Calculated properties

NaSb (space group P21/c, #14) / DFT (PBEsol) / calculated E_gap 0.36 eV; vs lab value: band gap = 0.82 eV
SiGe (space group C2/c, #15), (001) face, H-capped slab of thickness 11.1 Å / HSE06@PBE / calculated E_gap 1.75 eV; vs lab value: Si0.5Ge0.5 (alloy, amorphous): optical gap = 1.45 eV (film, hydrogenated a-Si,Ge:H, about 50 at.% Ge, glow discharge, Tauc plot)